First-principles data

formula  case  functional  remark  energy change on moving the solute from its most stable site in bulk Ru to this site (negative if bound) [eV]
C guest atom in an interstitial hole of the asymmetric 22° (10 $\bar{9}$ $\bar{1}$ 7)/(5 $\bar{1}$1 6 7) grain boundary of A3 (hcp) Ru  position 42 in the MLIP stability order of 101 sites (most stable = 1), coverage of 0.84 solute atoms per nm²  RPBE  not checked against measurements; the solute changed the boundary's structure  -0.64